DFT results

crystal	space group	theory	remark	energy of mixing from VSe2 and CrSe2 in the P-3m1 structure [meV/atom]
VCrSe₄	P2/m, no. 10	DFT (r2SCAN)	doubtful: it includes the strain energy of another functional's geometry	6.654